According to r2SCAN, a neutral vanadium vacancy (Vac_V) (next to 4 Mo, 4 Rh and 6 V) in V3Mo2Rh (space group P4/mmm, tetragonal) (calculated in a cell of 24 atoms) has an average outward displacement of the defect's nearest neighbors of -0.020 Å and a maximum change in position of a host atom of 0.095 Å. At the r2SCAN level, a neutral Au antisite on the Hf site (AuHf) in Hf4AuS8 (space group I-4m2, tetragonal) (calculated in a cell of 26 atoms) shows an average outward displacement of the defect's nearest neighbors of 0.104 Å and a maximum change in position of a host atom of 0.491 Å. At the r2SCAN level, a neutral Zr antisite on the Ir site (ZrIr) (4-fold site) in Zr2Ir3PtSi4 (space group P-4m2, tetragonal) (calculated in a cell of 40 atoms) shows an average outward displacement of the defect's nearest neighbors of 0.213 Å and a maximum change in position of a host atom of 0.214 Å. At the r2SCAN level, a neutral Sc vacancy (VSc) (site 1 of 2) in Sc3PdAg3O8 (space group C2/m, monoclinic) (calculated in a cell of 30 atoms) shows an average outward displacement of the defect's nearest neighbors of 0.167 Å and a maximum change in position of a host atom of 0.304 Å. According to r2SCAN, a neutral Sr vacancy (VSr) (site 1 of 2) in Sr8AuP5 (space group I-4, tetragonal) (calculated in a cell of 28 atoms) has an average outward displacement of the defect's nearest neighbors of -0.054 Å and a maximum change in position of a host atom of 0.580 Å. According to r2SCAN, a neutral Rh vacancy (VRh) (site 3 of 3) in Sr8Rh5 (space group Pm-3m, cubic) (calculated in a cell of 26 atoms) has an average outward displacement of the defect's nearest neighbors of 0.123 Å and a maximum change in position of a host atom of 0.126 Å. At the r2SCAN level, a neutral Ge-on-Hf antisite in HfRhGe (space group P31m) (27-atom cell) shows an average outward displacement of the defect's nearest neighbors of -0.024 Å and a maximum change in position of a host atom of 0.848 Å. According to r2SCAN, a neutral Mo vacancy in MoCo2Ni (space group I4/mmm) (32-atom cell) has an average outward displacement of the defect's nearest neighbors of -0.074 Å and a maximum change in position of a host atom of 0.103 Å. According to r2SCAN, a neutral Cr antisite on the Pt site (CrPt) in CrPt2 (space group Fmmm, orthorhombic) (calculated in a cell of 36 atoms) has an average outward displacement of the defect's nearest neighbors of -0.014 Å and a maximum change in position of a host atom of 0.046 Å. At the r2SCAN level, a neutral Nb vacancy (VNb) in Ba3Nb2TiO9 (space group P-3m1, trigonal) (calculated in a cell of 30 atoms) shows an average outward displacement of the defect's nearest neighbors of 0.186 Å and a maximum change in position of a host atom of 0.217 Å. According to r2SCAN, a neutral Au vacancy (Vac_Au) in V2AuS4 (space group Imm2, orthorhombic) (calculated in a cell of 35 atoms) has an average outward displacement of the defect's nearest neighbors of -0.060 Å and a maximum change in position of a host atom of 0.096 Å. At the HSE06 level, a neutral Te vacancy (site 2 of 4) in MgCd6Se3Te4 (space group R3m) (42-atom cell) shows an average outward displacement of the defect's nearest neighbors of -0.194 Å and a maximum change in position of a host atom of 1.206 Å. According to r2SCAN, a neutral Cd vacancy (VCd) in CdIn2S2Se2 (space group C2, monoclinic) (calculated in a cell of 35 atoms) has an average outward displacement of the defect's nearest neighbors of -0.303 Å and a maximum change in position of a host atom of 0.586 Å. At the r2SCAN level, a neutral Ga vacancy (VGa) in In2Ga2PAs3 (space group C2, monoclinic) (calculated in a cell of 32 atoms) shows an average outward displacement of the defect's nearest neighbors of -0.185 Å and a maximum change in position of a host atom of 0.227 Å. According to r2SCAN, a neutral Zn vacancy (VZn) (site 1 of 4) in Mg4Zn4S5Se3 (space group P3m1, trigonal) (calculated in a cell of 48 atoms) has an average outward displacement of the defect's nearest neighbors of 0.116 Å and a maximum change in position of a host atom of 0.193 Å. At the r2SCAN level, a neutral Si vacancy in Hf3C2Si (space group P63/mmc) (36-atom cell) shows an average outward displacement of the defect's nearest neighbors of -0.024 Å and a maximum change in position of a host atom of 0.076 Å. At the r2SCAN level, a neutral Ag vacancy (VAg) (next to 5 Ag, 2 Sc and 3 Y) in YScAg4 (space group Cmmm, orthorhombic) (calculated in a cell of 36 atoms) shows an average outward displacement of the defect's nearest neighbors of -0.024 Å and a maximum change in position of a host atom of 0.181 Å. At the r2SCAN level, a neutral In vacancy (VIn) (next to 10 Ca and 2 In) in Ca7In3O2 (space group Cmmm, orthorhombic) (calculated in a cell of 24 atoms) shows an average outward displacement of the defect's nearest neighbors of 0.027 Å and a maximum change in position of a host atom of 0.108 Å. At the r2SCAN level, a neutral Mo vacancy (VMo) (site 2 of 3) in Mo7Ag (space group P4/mmm, tetragonal) (calculated in a cell of 32 atoms) shows an average outward displacement of the defect's nearest neighbors of -0.083 Å and a maximum change in position of a host atom of 0.084 Å. At the r2SCAN level, a neutral Ba vacancy (VBa) (next to 4 Cu and 8 Sn) in Ba2CuSn3 (space group Fmmm, orthorhombic) (calculated in a cell of 24 atoms) shows an average outward displacement of the defect's nearest neighbors of 0.011 Å and a maximum change in position of a host atom of 0.116 Å. At the r2SCAN level, a neutral Rb vacancy (VRb) in Rb2LiTiCl6 (space group P-3m1, trigonal) (calculated in a cell of 30 atoms) shows an average outward displacement of the defect's nearest neighbors of 0.048 Å and a maximum change in position of a host atom of 0.065 Å. At the r2SCAN level, a neutral Mg antisite on the Ru site (MgRu) in Ca2MgRuO6 (space group C2/m, monoclinic) (calculated in a cell of 40 atoms) shows an average outward displacement of the defect's nearest neighbors of 0.114 Å and a maximum change in position of a host atom of 0.313 Å. According to r2SCAN, a neutral Cd-on-Te antisite (next to 1 Cd and 3 Mg) in Mg2Cd3Se3Te2 (space group Cm) (30-atom cell) has an average outward displacement of the defect's nearest neighbors of 0.075 Å and a maximum change in position of a host atom of 0.230 Å. According to r2SCAN, a neutral Bi antisite on the Cu site (BiCu) in Pd9Cu2Bi (space group P4/mmm, tetragonal) (calculated in a cell of 24 atoms) has an average outward displacement of the defect's nearest neighbors of 0.062 Å and a maximum change in position of a host atom of 0.102 Å. At the r2SCAN level, a neutral P vacancy (5-fold site) in Ca2Pt7CuP3 (space group I-4m2) (26-atom cell) (remark: doubtful: the cell's symmetry or starting geometry may have kept it from a lower structure) shows an average outward displacement of the defect's nearest neighbors of -0.278 Å and a maximum change in position of a host atom of 0.877 Å. At the r2SCAN level, a neutral Y vacancy (VY) (next to 3 P and 3 S) in Y8P3S4 (space group C2/m, monoclinic) (calculated in a cell of 30 atoms) shows an average outward displacement of the defect's nearest neighbors of 0.011 Å and a maximum change in position of a host atom of 0.049 Å. According to r2SCAN, a neutral Zn vacancy (VZn) (site 1 of 4) in Mg3RuZn8 (space group P3m1, trigonal) (calculated in a cell of 36 atoms) (remark: doubtful: the result may have an error that comes from the set-up or the analysis) has an average outward displacement of the defect's nearest neighbors of -0.075 Å. According to r2SCAN, a neutral Ba antisite on the Sr site (BaSr) in Ba2SrZn2Ga2 (space group R-3m, rhombohedral) (calculated in a cell of 28 atoms) has an average outward displacement of the defect's nearest neighbors of 0.070 Å and a maximum change in position of a host atom of 0.088 Å. According to PBEsol, a neutral H vacancy in PuH2 (space group Fm-3m) (24-atom cell) (remark: not the ground state) has an average outward displacement of the defect's nearest neighbors of -0.004 Å and a maximum change in position of a host atom of 0.004 Å. At the r2SCAN+D3(BJ) level, a neutral Se vacancy in As3Se2 (space group R-3m) (35-atom cell) shows an average outward displacement of the defect's nearest neighbors of 0.191 Å and a maximum change in position of a host atom of 0.485 Å. According to r2SCAN, a neutral H vacancy (VH) in LiBaOH (space group P4/nmm, tetragonal) (calculated in a cell of 32 atoms) has an average outward displacement of the defect's nearest neighbors of 0.068 Å and a maximum change in position of a host atom of 0.068 Å. According to r2SCAN, a neutral Ir vacancy (VIr) (site 1 of 2) in HfMnIr2 (space group Pmmm, orthorhombic) (calculated in a cell of 32 atoms) has an average outward displacement of the defect's nearest neighbors of -0.024 Å and a maximum change in position of a host atom of 0.056 Å.